reaction MoI* → Mo* + I* on Mo/Si-terminated tetragonal MoSi2(110) | rev-vdW-DF2 | Mo-I bond length in the transition state (breaking bond): 3.88 angstrom | ν_imag of the transition state (magnitude, slab frozen): 34 cm^-1 | transition-state net Bader charge of the adsorbate: -0.39 e | ZPVE correction to the forward barrier height: -0.01 eV